We ran DFT (LDA) on magnesium sesquicarbide (C2/m) and found that its volume is 10.7 Å³/atom.